Simulation summary

We ran HSE06 on tetragonal La4PSSe2 in I4/mmm and found that its average volume per atom is 27 Å^3/atom.

When cubic GaMnNiRh in F-43m is calculated with MACE-MPA-0 (machine-learned potential), the average volume per atom is 13 Å^3/atom.

When tetragonal Ga2HfZr2 in P4/mbm is calculated with HSE06, the average volume per atom is 20 Å^3/atom.

We ran MACE-MPA-0 (machine-learned potential) on rhombohedral Co4Ni3Pt in R3m and found that its average volume per atom is 12 Å^3/atom.

We ran r2SCAN on Sc5HfZn6 in Cmmm and found that its average volume per atom is 18 Å^3/atom.

When hexagonal Au7Cu2 in P-62m is calculated with r2SCAN+D3(BJ), the average volume per atom is 16 Å^3/atom.

We ran MACE-MPA-0+D3(BJ) (machine-learned potential) on monoclinic Al3GaGe2O10 in Cm and found that its average volume per atom is 10 Å^3/atom.

When tetragonal CdS4SeZn4 in I-4m2 is calculated with Stillinger-Weber (force field), the average volume per atom is 21 Å^3/atom.